Crystal & System & Theory & Remark & Result \\
\hline
Ir(CH$_{3}$C(O)CHC(CH$_{2}$)O)(CO)$_{2}$ adsorbed on the Al/Ir-terminated IrAl(110) surface & - & rev-vdW-DF2 & - & Ir-O bond length within the adsorbate 2.23 Å; longest C-O bond length within the adsorbate 1.39 Å; longest Ir-C bond length within the adsorbate 2.02 Å \\
Ir(acac)(CO)2 adsorbed on Si-terminated IrSi(011) (axes b < a < c) precovered with 6.4 Cl per nm² & 1.57 nm² cell, acac: acetylacetonate & rev-vdW-DF2 & the surface itself rearranges; the layer rearranges into a higher form than its reference, and a lower one may exist & Ir-O bond length within the adsorbate 2.31 Å; longest Ir-C bond length within the adsorbate 2.07 Å \\